Calculated properties

With r2SCAN+U, we obtain for V7Mg3Si5O20 (space group C2/m) a net magnetic moment μ of 0.1 Bohr magnetons per atom. Calculations on W2NiO6 (space group P42/mnm) with r2SCAN+U yield a net magnetic moment μ of 0.0 Bohr magnetons per atom. Calculations on PdCoSr2O4 (space group I4/mmm) with r2SCAN+U yield a cell volume per atom of 14 Å³/atom. Calculations on Rb2PdCr2Te4 (space group Pm) with hybrid DFT (HSE06) yield a calculated band gap of 0.0 eV. With DFT (r2SCAN), we obtain for GaCoBaN2 (space group P21/c) a cell volume per atom of 16 Å³/atom. With DFT (r2SCAN), we obtain for CrTi4C3 (space group Pbcm) a site magnetic moment (max.) of 3.67 Bohr magnetons, a net magnetization of 0.00 T, an unsigned degree of spin polarisation at E_F of 0.00 % and an energy by which FM order is favored over the best competing order of -279 meV per magnetic atom. Calculations on the (332) surface of Bi2Mg10Te7 (space group Imm2) with r2SCAN+rVV10 yield a specific surface energy of 0.5 J/m². With DFT (r2SCAN), we obtain for Ir5Os2Ru3Re2 (space group Amm2) a cell volume per atom of 14 Å³/atom. Calculations on Ti2ZrN4 (space group C2/m) with DFT (r2SCAN) yield a heat of formation of -1.7 eV/atom. With r2SCAN+rVV10, we obtain for AlBiO4 (space group I41md) a K_0 of 186 GPa. Calculations on Bi2Au3Cs3 (space group R-3m) with HSEsol yield a calculated minimum direct energy gap of 1.69 eV, a calculated E_g^SOC of 1.29 eV, a calculated density of 7.91 g/cm3 and an E_hull (compound itself excluded from the hull) of -19 meV/atom. With DFT (r2SCAN), we obtain for a (122)-oriented Ni2TcB2 surface (space group Pmmm) (treated as non-magnetic) an electron work function of 5.0 eV. With DFT (r2SCAN), we obtain for Ta3SrO4 (space group C2/m) a cell volume per atom of 14 Å³/atom. With DFT (r2SCAN), we obtain for Sc2CuO4 (space group P2/c) (remark: the magnetic order is undecided) a site magnetic moment (max.) of 0.62 Bohr magnetons, a net magnetization of 0.00 T and an energy by which FM order is favored over the best competing order of 0.0 meV per magnetic atom. With r2SCAN+rVV10, we obtain for ZnNi2MoP3 (space group P3) a calculated density of 6.58 g/cm3, an E_hull (compound itself excluded from the hull) of 86 meV/atom, a cohesive energy per atom of 4.46 eV/atom and a total DOS at the Fermi energy of 0.30 per eV per atom. With DFT (r2SCAN), we obtain for the (010) surface of Li2MnN2 (space group Ibam) a specific surface energy of 0.8 J/m².